Computed values

crystal; space group; functional; result
La3Zn2Ge; P-3m1; r2SCAN; maximum ρλ over the transport axes 22.1 ×10⁻¹⁶ Ω m²
CoSi₄; I4/mmm; r2SCAN; maximum ρλ over the transport axes 28.6 ×10⁻¹⁶ Ω m²
Mg₃RuPd₂In₃; P6̄2m; r2SCAN; maximum ρλ over the transport axes 20.2 ×10⁻¹⁶ Ω m²
Ag₅GaAl₂; Pbam; r2SCAN; maximum ρλ over the transport axes 13.3 ×10⁻¹⁶ Ω m²
V₆WFe₅; Immm; r2SCAN; "maximum ρλ over the transport axes 12.1 ×10⁻¹⁶ Ω m²; degree of transport spin polarisation 9 %"
HfNb₃C₄; Cmmm; r2SCAN; maximum ρλ over the transport axes 10.3 ×10⁻¹⁶ Ω m²
Zr₃Rh₃Zn₂; P6₃/mcm; r2SCAN; maximum ρλ over the transport axes 19.2 ×10⁻¹⁶ Ω m²
SrMgSn2; Pnma; r2SCAN; maximum ρλ over the transport axes 194 ×10⁻¹⁶ Ω m²
Ba2RhZn2; C2/m; r2SCAN; maximum ρλ over the transport axes 32.2 ×10⁻¹⁶ Ω m²
Sc₆CN₂S₃; C2/m; r2SCAN; maximum ρλ over the transport axes 26.3 ×10⁻¹⁶ Ω m²
SrMgAu₅; I4̄m2; r2SCAN; maximum ρλ over the transport axes 17.7 ×10⁻¹⁶ Ω m²
TiPd₁₂Sb₃; P4/mmm; r2SCAN; maximum ρλ over the transport axes 25.3 ×10⁻¹⁶ Ω m²
Y₆SbS₄; Cmcm; r2SCAN; maximum ρλ over the transport axes 36.8 ×10⁻¹⁶ Ω m²
MgRh₄Zn₂Ga; P4/mmm; r2SCAN; maximum ρλ over the transport axes 10.6 ×10⁻¹⁶ Ω m²
ScCo₂RhB; P4/mmm; r2SCAN; maximum ρλ over the transport axes 43.0 ×10⁻¹⁶ Ω m²
Cu₂Al; Cmcm; r2SCAN; maximum ρλ over the transport axes 10.1 ×10⁻¹⁶ Ω m²
YMg₅Ir; Cmcm; r2SCAN; maximum ρλ over the transport axes 31.1 ×10⁻¹⁶ Ω m²
SrAu8Bi3; R3m; r2SCAN; maximum ρλ over the transport axes 38.9 ×10⁻¹⁶ Ω m²
Sr₅Mg₂; C2/c; r2SCAN; maximum ρλ over the transport axes 98.5 ×10⁻¹⁶ Ω m²
USnN; P4/nmm; r2SCAN; "maximum ρλ over the transport axes 77.0 ×10⁻¹⁶ Ω m²; degree of transport spin polarisation -26 %"
YPt₂Ge₃; C2/m; r2SCAN; maximum ρλ over the transport axes 51.8 ×10⁻¹⁶ Ω m²
La₃Ni₈In; R3m; r2SCAN; maximum ρλ over the transport axes 40.3 ×10⁻¹⁶ Ω m²
Ba3Ga2Si3; Cmcm; r2SCAN; maximum ρλ over the transport axes 50.5 ×10⁻¹⁶ Ω m²
Ca₂YAu₂; P4/mbm; r2SCAN; maximum ρλ over the transport axes 34.4 ×10⁻¹⁶ Ω m²